Simulation summary

NaBa2Fe2N3 [C2/c] / r2SCAN / V/N 18 Å^3/atom
La2Zr2O7 [Fd-3m], +2% biaxial strain in the (001) plane, other dimensions held / HISS (remark: doubtful) / directional harmonic mean hole mass ⟨1/mh*⟩⁻¹ 0.828 mₑ